Within MS2, ScInAl₂N₄ (space group P1) (P1 ordering, 67% unlike pairs) is found to have an effective mass of electrons of 0.29 m0.
Within DFT-PBE, Ga6AlN7 (space group C2/m) is found to have a bulk modulus K of 216 GPa.
Within PBE0@PBE, Pb₂AlTaO₆ (space group P4/mmm) is found to have a calculated bandgap of 3.53 eV.
HgZnSiSe₂S₂ (space group P4̄) (+3% isotropic strain within the (110) plane) was studied in mBJ, where its harmonic mean of the directional hole effective masses equals 0.681 m0.
A free-standing 2D crystal of NbSe₂ (biaxial in-plane strain ε = -2.4%) was studied in GFN1-xTB (tight binding), where its electronic density of states near the Fermi level (within about 0.2 eV) equals 1.672 states/eV per atom, its strain energy per atom equals 5.007 meV per atom and its average in-plane stress (tensile positive) equals -0.753 N/m.
AgCuCl2 (space group R3m) (at 3 GPa) was studied in PET-OMAD-S (machine-learned potential), where its V/N equals 19.8 Å^3/atom.
Within rev-vdW-DF2, PbSi₅C₃Ge₃ (space group P3m1) (P = 4 GPa) (remark: doubtful) is found to have an electronic density of states near the Fermi level (within about 0.4 eV) of 0.278 states/eV per atom.
Ba₂ZrPbO₆ (space group Fm3̄m) was studied in MACE-MPA-0 (machine-learned potential), where its bulk modulus K equals 130 GPa.